Computed values

1. NH3 adsorbed on bare Re(0001), coverage 0.95 per nm², intact: rev-vdW-DF2 length of the shortest adsorbate-to-surface N-Re bond 2.27 angstrom